First-principles data

- 4H-silicon carbide, defect pair of Cl substituting for C and Ga substituting for Si, 4H polytype, charge +1, spin 1/2, on the hexagonal site of C and the hexagonal site of Si, about Cs symmetry, nucleus: Si with 4 C at 1.89 to 1.91 Å and 1 Si at 2.63 Å, 2.63 Å from the atom with the most spin: DD-PBE0 on HSE06 geometries (remark: the isotropic part lacks core polarization) ²⁹Si Fermi contact term 4.60 MHz, silicon-29 dipolar hyperfine coupling constant (A∥ − A_iso)/2 -1.32 MHz
- silicon, defect pair of substitutional Au and substitutional In, charge -1, spin 1/2, about Cs symmetry, nucleus: Si with 4 Si at 2.35 to 2.37 Å, 2.36 Å from the atom with the most spin, mean of 2 alike: PBEsol on HSE06 geometries (remark: the isotropic part lacks core polarization) ²⁹Si Fermi contact term -10.8 MHz, silicon-29 dipolar hyperfine coupling constant (A∥ − A_iso)/2 -3.14 MHz